DFT results

An oxygen dopant on a carbon site (O_C) in 4H-silicon carbide (P6_3mc) (4H, C(h) site, q = 0, O off-center, orientational average) was studied in HSE06 (partly with r²SCAN force constants) + T-matrix and Boltzmann transport (remark: the same calculation in r2SCAN missed its lab check; from a small supercell, whose images affect the defect strongly), where its threshold defect concentration (lowering the lattice thermal conductivity at 300 K by 10%) equals 1.8e+18 cm⁻³ and its threshold defect concentration (lowering the lattice thermal conductivity at 300 K by 50%) equals 3.7e+19 cm⁻³. Within HSE06 (partly with r²SCAN force constants) + T-matrix and Boltzmann transport, the B vacancy in boron nitride (F-43m) (q = -3, no scattering by free electrons or holes) (remark: the same calculation in r2SCAN missed its lab check on dopants that give free carriers; the defect's scattering is probably a little low; a lower structure may have been missed; this charge state may not be the stable one) is found to have a threshold defect concentration (lowering the lattice thermal conductivity at 300 K by 10%) of 8.7e+18 cm⁻³ and a threshold defect concentration (lowering the lattice thermal conductivity at 300 K by 50%) of 1.2e+20 cm⁻³. Within PBEsol (partly with r²SCAN force constants) + T-matrix and Boltzmann transport, Mo on C's site in C (Fd-3m) (charge +1, 1 unpaired electron, no free-carrier scattering) (remark: the same calculation in r2SCAN missed its lab check on dopants that give free carriers; leaves out scattering by the defect's spin or reorientation; rough, as its electronic state depends on the k-points; sensitive to a small gap between the defect's levels) is found to have a threshold defect concentration (lowering the lattice thermal conductivity at 300 K by 10%) of 5.7e+17 cm⁻³ and a threshold defect concentration (lowering the lattice thermal conductivity at 300 K by 50%) of 1.1e+19 cm⁻³.